Compound & Space group & System & experiment & Functional & Remark & Result \\
\hline
Zr$_2$IrNi$_3$Si$_4$ & P$\bar{4}$m2, no. 115 & +1% equibiaxial strain in (001), other strain components zero & - & MN15-L & - & DOS within ~0.2 eV of E$_F$ 0.380 states/eV per atom \\
Ag7Pb3 & C2/m & - & - & r2SCAN & - & DOS within ~0.2 eV of E$_F$ 0.306 states/eV per atom \\
Ni2PdSn2 & P3m1 & +1.5% biaxial strain in the (0001) plane & - & MVS & - & DOS within ~0.2 eV of E$_F$ 0.446 states/eV per atom \\
Mn$_3$Ir & I4/mmm, no. 139 & (001) biaxial strain, ε = +1.2% & unstrained Mn3Ir (phase not stated): ordered moment = 2.6 μB (for Mn) & r2SCAN & doubtful & DOS within ~0.2 eV of E$_F$ 0.774 states/eV per atom; electron spin polarization in an energy window around E$_F$ -16.15 %; maximum local spin moment 3.149 μB \\
Cr1 Fe1 Pt6 & P4/mmm, no. 123 & - & - & r2SCAN & - & DOS within ~0.2 eV of E$_F$ 0.954 states/eV per atom; electron spin polarization in an energy window around E$_F$ 43.92 %; maximum local spin moment 3.674 μB \\
HfZrTa$_2$NbC$_5$ & Imm2, no. 44 & (001) biaxial strain, ε = +3% & - & r2SCAN & - & DOS within ~0.2 eV of E$_F$ 0.300 states/eV per atom; strain energy E$_s$ 39.26 meV per atom; ⟨σ$_∥$⟩ (tension positive) 16.98 GPa \\
LaAg$_2$Si$_2$ & I4/mmm, no. 139 & - & - & HSE06 & - & DOS within ~0.2 eV of E$_F$ 0.204 states/eV per atom \\
NbNi$_5$ & F$\bar{4}$3m, no. 216 & - & - & TM & - & DOS within ~0.2 eV of E$_F$ 0.743 states/eV per atom \\
VCo$_2$ & Immm, no. 71 & constrained to the VPt$_2$ lattice & - & BEEF-vdW & doubtful & DOS within ~0.2 eV of E$_F$ 1.773 states/eV per atom; mean magnitude of the group velocity on the Fermi surface 2.093 10⁵ m/s; electron spin polarization in an energy window around E$_F$ -42.99 %; maximum local spin moment 1.578 μB \\
Hf$_2$Sn & I4/mcm, no. 140 & - & - & SCAN & doubtful & DOS within ~0.2 eV of E$_F$ 0.330 states/eV per atom \\
Hf$_2$Re$_3$Fe & R$\bar{3}$m, no. 166 & - & - & PBEsol & - & DOS within ~0.2 eV of E$_F$ 0.896 states/eV per atom; electron spin polarization in an energy window around E$_F$ -15.53 %; maximum local spin moment 1.924 μB \\
4H-Ag & P63/mmc & - & - & PBEsol & - & DOS within ~0.2 eV of E$_F$ 0.271 states/eV per atom; mean magnitude of the group velocity on the Fermi surface 13.68 10⁵ m/s \\